Computed values

Compound, Symmetry, System, Theory, Remark, Result
"hydrogen-terminated Si₀.₅Ge₀.₅ (100)-(2×1) with singly capped dimer atoms, modified by adding 2.4 × 10¹⁴ cm⁻² of HCl", -, "recoil ejection of Cl from the surface, chlorine at the very top of the slab, attached through 1 Cl–Si bond, recoiling perpendicularly outward, 0 K, 1.22 nm² cell", r²SCAN molecular dynamics, "not checked against measurements; from the kinematics of one elastic head-on hit from behind, so not a sputtering threshold", minimum incident He ion energy to reach the recoil threshold 11.2 eV; minimum incident Ne ion energy to reach the recoil threshold 4.43 eV; minimum incident Ar ion energy to reach the recoil threshold 4.11 eV; minimum incident Kr ion energy to reach the recoil threshold 4.90 eV; minimum incident Xe ion energy to reach the recoil threshold 6.11 eV; threshold electron energy for knock-on ejection 62.3 keV
baddeleyite-type hafnium oxide, -, "O-site vacancy paired with a Nb-for-Hf substitution, charge -2, spin 1/2, on the O site with 4 Hf at a mean 2.20 Å, about C1 symmetry, nucleus: Nb with 6 O at 2.08 to 2.36 Å, part of the defect and with the most spin", r²SCAN on HSE06 geometries, -, site spin magnetisation (Voronoi-cell integration) 0.774 electrons
Cl on O's site in amorphous InGaZnO4 (cooled at 270 K/ps), -, mean over sites, HSE06 (relaxed in HSE06), a learned potential made the glass; not checked against measurements; a lower hop is often missed; one hop doesn't show how mobile it is; the sites that gave a value needn't be typical, minimum Ea for a single Cl hop (q = +1) 1.80 eV
germanium, -, "F at an interstitial site paired with F at an interstitial site, at the measured lattice, charge 0, C2h symmetry, local vibrational mode: the 4th highest of 4, mostly of atoms other than the defect's F and F", r2SCAN, the cell may be too small, kinetic energy fraction of the mode localized on the larger contributor of the 2 Ge neighbors at 1.96 Å from the defect F 0.23; kinetic energy fraction of the mode localized on the smaller contributor of the 2 Ge neighbors at 1.96 Å from the defect F 0.23; normalised kinetic energy distribution (KED) weight of the Ge atom contributing more to the mode out of 2 nearby 0.11; squared amplitude of the normalized mass-weighted eigenvector on a nearby Ge atom (smaller value of 2 such atoms) 0.10; KE(F)/KE(mode) for one of the defect's two F atoms 0.04; fractional contribution to the mode's kinetic energy from the defect's other fluorine atom 0.04
single Al atom adsorbed on Ru(0001) at a biaxial strain of −1.5%, -, -, transition-state theory on r²SCAN+rVV10, not checked against measurements; the program warned about an electronic state, adatom hop rate per path along the easy diffusion direction at 25 °C 5e+09 s⁻¹; adatom hop rate per path along the easy diffusion direction at 100 °C 1.9e+10 s⁻¹; adatom hop rate per path along the easy diffusion direction at 250 °C 8.5e+10 s⁻¹
Ag_3 cluster on β-Si₃N₄(101̄0) with 4.5 NH₂ and 4.5 NH groups per nm², -, "lowest-energy isomer identified, without surface reaction", r²SCAN+rVV10, this method missed its lab check, "−E_form per atom of the adsorbed cluster, relative to isolated adatoms (positive = stable) 1.08 eV; formation energy per atom relative to the bulk metal 1.37 eV; mean adsorption energy per atom relative to free atoms (positive = exothermic) 1.80 eV"
clean Cu(110), -, "ordered monolayer of the phosphonic acid C6H7O3P (R-PO(OH)2 → RPO3H* + ½ H2, R = phenyl), 3.19 × 10¹⁴ molecules/cm², 2 per cell", optB88-vdW on rev-vdW-DF2 geometries, not checked against measurements; a thicker slab binds a little more weakly, energy of reaction per attached molecule starting from the unfunctionalised substrate and the gas (negative if downhill) -2.34 eV
magnesium oxide, -, "Ge-for-Mg substitution, charge state +2", HSE06 (partly with r²SCAN force constants) + T-matrix, not checked against measurements; the defect's scattering is probably a little low; a charged defect's resonance can depend on the cell's size, lowest phonon resonance frequency (sharp or broad resonance) in the scattering phase shifts 11 THz
the reaction Ir(C2H4)2(acac)* → Ir(C2H4)(acac)* + C2H4* on Ir(111) precovered with 5.6 CO per nm², -, "1.61 nm² cell, acac: acetylacetonate", rev-vdW-DF2, this method missed its lab check on clean surfaces' barriers, reaction barrier measured from the adsorbed reactant 0.66 eV; energy of the activated complex relative to the reactant in the gas phase -0.96 eV
interstitial H in amorphous In-Ge-O with an In/Ge atomic ratio of 5/1, -, "averaged over samples, EF at the CBM, relative to ½H₂", HISS, a learned potential made the glass; not checked against measurements, "formation energy of the most favorable site in the +1 charge state -1.10 eV; formation energy E_f at the most favorable site for charge -1, with the -1 state restricted to the hydride 0.58 eV"
amorphous Ga-Zn-O with Ga:Zn = 1:5, -, "O atom (bonded to 1 Ga and 3 Zn; 2.89 Å from the defect) at an O vacancy with one H 2.3 Å away (charge -1; as H on metal; the missing O was bonded to 1 Ga and 3 Zn; the metals nearest to the vacant site are Zn at 1.3 Å, Ga at 1.5 Å, Zn at 2.0 Å, Zn at 2.4 Å and Zn at 3.5 Å)", r2SCAN, "such values missed their lab check; a learned potential made the glass; metals trap two of the electrons, and in HSE06 such forms are almost never as stable as charge +1", nuclear quadrupole coupling constant C_Q of ¹⁷O -1.93 MHz; asymmetry parameter of the nuclear quadrupole interaction 0.85
β-gallium oxide, C2/m, "Os-for-Ga substitution, charge +2, spin 3/2, on the Ga site with 6 O at a mean 2.00 Å, about Cs symmetry, nucleus: O with 2 Ga at 1.89 Å and 1 Os at 1.94 Å, 1.94 Å from the atom with the most spin", r²SCAN on HSE06 geometries, -, quadrupolar coupling constant χ of oxygen-17 5.80 MHz; site spin magnetisation (Voronoi-cell integration) 0.158 electrons